DFT results

[r²SCAN+rVV10] rhombohedral Bi14 Se8 Te13 in R-3: net spin moment = 0.00 μB/atom
[r²SCAN] orthorhombic lanthanum dititanate in Cmc2_1: theoretical density = 5.78 g/cm^3, energy relative to competing phases = 7 meV/atom, cohesion energy = 7.00 eV per atom [experiment: La2Ti2O7 (P21): density = 5.6 g/cm³]
[r²SCAN] (30-31)-oriented hexagonal intermetallic ScMgIn surface in P-62m: surface formation energy = 1.16 J/m^2
[r²SCAN+rVV10] ZrTiB4 in P6/mmm: average volume per atom = 9.4 Å^3/atom
[r²SCAN] orthorhombic intermetallic Nb2Ni5 in Ibam: E_f = -0.20 eV per atom
[r²SCAN+rVV10] orthorhombic intermetallic CaLa2Zn8 in Immm: E_f = -0.31 eV per atom
[r²SCAN] orthorhombic rubidium manganese telluride (Rb2MnTe2) in Ibam, (130) facet: surface formation energy = 0.19 J/m^2
[r²SCAN] V7Ga in I4/mmm: average volume per atom = 13.7 Å^3/atom
[HSE] hexagonal Gd1 H1 I2 in P6_3/mmc: theoretical smallest valence-to-conduction band separation at the same k-point = 3.84 eV
[r²SCAN] orthorhombic intermetallic Gd3Pd2 in Pbam: average volume per atom = 24.5 Å^3/atom
[r²SCAN] antiperovskite La3InN in Pm-3m: shear modulus G = 45 GPa, modulus of elasticity = 112 GPa
[r²SCAN+rVV10] orthorhombic intermetallic SrInBi in Pnma: Wulff shape elongation = 1, flatness of the Wulff construction = 1.12, dominant facet family's share of the equilibrium crystal shape (ECS) area = 39 %, weighted surface energy of the Wulff shape = 0.575 J/m^2, formation energy of a 5 nm nanoparticle = -0.558 eV per atom, Wulff shape sphericity Ψ = 0.93